free-standing (110) film of 10 cation layers cut from zinc blende (F-43m) AlN, orientation given in the axes of a 4.4 × 4.4 × 4.4 Å cell, both faces clean | r2SCAN+rVV10 (remark: not checked against measurements) | mean d(M–N_3c) at the surface 1.81 Å | ⟨q_Bader⟩ of surface N_3c -2.34 e
free-standing (100) film of 3 cation layers cut from body-centred tetragonal (P42/mnm) GaN, orientation given in the axes of a 5.5 × 5.5 × 3.2 Å cell, both faces clean | r2SCAN+rVV10 (remark: not checked against measurements) | mean d(M–N_3c) at the surface 1.85 Å | ⟨q_Bader⟩ of surface N_3c -1.57 e | mean d(M–N_4c) at the surface 1.95 Å | ⟨q_Bader⟩ of surface N_4c -1.61 e